First-principles data

| Crystal | Case | Theory | Result |
|---|---|---|---|
| TS of the silylation BBr$_{3}$(g) + Si$_{2}$Cl$_{6}$(g) → BBr$_{2}$SiCl$_{3}$(g) + SiBrCl$_{3}$(g) | via the spin-singlet route | ωB97X-D3(BJ) | B-Br distance (breaking bond) 1.98 Å; B-Br Mayer bond order (breaking bond) 1.10; Si-Si distance (breaking bond) 2.72 Å; Si-Si Mayer bond order (breaking bond) 0.44; B-Si distance (forming bond) 2.42 Å; B-Si Mayer bond order (forming bond) 0.42 |
| the gas-phase protolysis BHBr2 + H2 → BH2Br + HBr | - | ωB97X-D3(BJ) | B-Br distance (reacting bond in the first reactant) 1.89 Å; B-Br Mayer bond order (reacting bond in the first reactant) 1.34; Hirshfeld charge on the B in the first reactant 0.12 e; H-H distance (reacting bond in the second reactant) 0.76 Å; H-H Mayer bond order (reacting bond in the second reactant) 1.00 |